DFT results

Crystal  Space group  Case  Method  Remark  Atomic spin population (Voronoi partitioning) [electrons]
diamond cubic Si  -  tantalum in an interstitial position (Ta_i), charge +1, spin 1, about C3v symmetry, nucleus: Si with 4 Si at 2.33 to 2.36 Å, 4.82 Å from the atom with the most spin, mean of 3 alike  DD-PBE0 on HSE06 geometries  the ground state is unsure; sensitive to the k-mesh  0.026
quartz (SiO2)  P3221  silicon self-interstitial (Si_i), charge +1, spin 1/2, about C1 symmetry, nucleus: Si with 2 O at 1.61 to 1.85 Å and 1 Si at 2.30 Å, part of the defect and with the most spin  PBEsol on HSE06 geometries  the state is in doubt  0.546
beta-Si3N4  -  complex formed by a carbon-for-nitrogen substitution and a phosphorus-for-silicon substitution (C_N–P_Si), charge -1, spin 1/2, on the N site with 3 Si at a mean 1.74 Å, about Cs symmetry, nucleus: C with 1 P at 1.71 Å and 2 Si at 1.78 Å, part of the defect, 1.71 Å from the atom with the most spin  r2SCAN on HSE06 geometries  this charge is never the stable one  0.017
monoclinic HfO2  P21/c  iron in an interstitial position (Fe_i), charge +1, spin 3/2, about Ci symmetry, nucleus: Hf with 7 O at 2.04 to 2.24 Å, 3.8 Å from the atom with the most spin, mean of 2 alike  PBEsol on HSE06 geometries  -  0.006
4H-SiC  P63mc  silicon monovacancy (V_Si), 4H polytype, charge -1, spin 3/2, on the hexagonal site of Si, about C3v symmetry, nucleus: Si with 4 C at 1.84 to 1.90 Å, 1.84 Å from the atom with the most spin, mean of 3 alike  r2SCAN on HSE06 geometries  -  0.005